Simulation summary

Crystal; Theory; Density of states within about 0.4 eV of the Fermi level [states/eV per atom]
fluorite-type CoSi2; DFT (LDA); 0.348